Computed values

## HfS2 (space group I41/amd), Sb substituting for S, 1 in 16
DFT-PBEsol results
cell parameter a: 7.172 Å
lattice parameter c: 10.35 Å
mean dopant-site bond length (CN = 3): 2.947 Å
relative variation of the volume per atom: -0.091 %

## orthorhombic Zn₃S₂Se (space group Cmc2₁)
hybrid DFT (HSE06) results
cell parameter a: 3.897 Å
lattice parameter b: 20.25 Å
lattice parameter c: 6.387 Å
D_calc: 4.471 g cm⁻³
⟨d_NN⟩: 2.368 Å
minimum interatomic distance: 2.347 Å

## rhombohedral La₃BiO (space group R3̄m), point defect S_O, substitution level 1/9
DFT (r2SCAN) results
cell parameter a: 7.227 Å
lattice parameter c: 8.869 Å
mean dopant-site bond length (CN = 6): 2.728 Å
relative variation of the volume per atom: 2.503 %

## monoclinic In₄Ga₃BP₈ (space group P2)
DFT (r2SCAN) results
cell parameter a: 5.538 Å
lattice parameter b: 11.19 Å
lattice parameter c: 5.563 Å

## Au2In2SnSb (space group P-4m2), Bi substituting for Sb, 1 in 4
DFT (r2SCAN) results
cell parameter a: 4.739 Å
lattice parameter c: 6.689 Å
mean dopant-site bond length (CN = 4): 2.987 Å
relative variation of the volume per atom: 0.733 %

## K2NaIrBr6 (space group C2/m)
DFT-PBEsol results
cell parameter a: 12.52 Å
lattice parameter b: 7.233 Å
lattice parameter c: 7.067 Å
D_calc: 4.010 g cm⁻³
⟨d_NN⟩: 2.699 Å
mean interatomic distance between potassium and its 9 nearest neighbouring atoms: 3.532 Å

## MgAuSb (space group I-4m2), under -2% of biaxial strain in the (001) plane
DFT-PBEsol results
cell parameter a: 4.470 Å
lattice parameter c: 6.621 Å

## hexagonal Nb₃AsSe₃ (space group P6₃/m), point defect Sb_As, substitution level 1/4
DFT (r2SCAN) results
cell parameter a: 10.00 Å
lattice parameter c: 3.577 Å
mean dopant-site bond length (CN = 6): 2.775 Å
relative variation of the volume per atom: 1.866 %